First-principles data

When the reaction O-AlMe(OiPr)* + NH2 → O-AlMe(OCMe2)* + NH3 (hydrogen abstraction by a radical; following O-H* + AlMe2(OiPr) → O-AlMe(OiPr)* + CH4; the grafted Al is bonded to one O and one OH of the surface) on OH-terminated α-cristobalite SiO2(101) with 4.9 OH nm⁻² as single silanols (periodic cell with a 1.63 nm² cross section) is calculated with r²SCAN+rVV10 (remark: the saddle may be that of another motion), the zero-point energy correction to the activation barrier from the adsorbed state is -0.04 eV and the zero-point energy correction to the transition-state energy relative to the separated reactants is 0.08 eV.

We ran r2SCAN meta-GGA on the Sr_Hf–W_Hf center in m-hafnium(IV) oxide (minimum-energy configuration at every charge state) (remark: the supercell may bias an open shell's anisotropy; not checked against measurements) and found that its lowest principal value of the defect elastic dipole, q = -1, Fermi energy at the valence-band maximum (expansion positive) is 5.9 eV, its middle of the three eigenvalues of the elastic dipole P, charge state q = -1, Fermi level pinned at the VBM, P > 0 for expansion is 11.4 eV and its largest elastic dipole eigenvalue at charge -1, Fermi energy at the valence-band maximum (positive if the lattice expands) is 17.0 eV.